Simulation summary

The (111) surface of UAl3 (Pm-3m) (4.9 Å film) was studied in GGA-PBEsol (remark: not the ground state), where its D(E) averaged from about 0.2 eV below to about 0.2 eV above EF equals 1.768 states/eV per atom and its spin polarisation of the electronic states near the Fermi level equals 48.06 %.

The (110) face of ruthenium iridium oxide (RuIrO4) (I41md) (slab thickness = 4.5 Å) was studied in r²SCAN, where its D(E) averaged from about 0.2 eV below to about 0.2 eV above EF equals 0.793 states/eV per atom.

Within GGA-PBEsol, the (10-10) face of Y3PtPd2In3 intermetallic (P-62m) (slab thickness = 13.1 Å) (remark: doubtful) is found to have a D(E) averaged from about 0.2 eV below to about 0.2 eV above EF of 0.719 states/eV per atom.

Within GGA-PBEsol, the (001) face of VCr2Pt8 intermetallic (Immm) (slab thickness = 5.8 Å) is found to have a D(E) averaged from about 0.2 eV below to about 0.2 eV above EF of 0.866 states/eV per atom, a spin polarisation of the electronic states near the Fermi level of 33.38 % and a maximum atom-resolved spin moment of 2.842 μB.